When B2 LuIr is calculated with LAK, the energy of formation is -1.05 eV per atom. Experimentally, LuIr (Pm-3m) has a formation enthalpy of -171 kJ/mol (298 K, high temperature calorimetry). We ran revTPSS on LaNi12B6 [Cmc21] and found that its energy of formation is -0.42 eV per atom.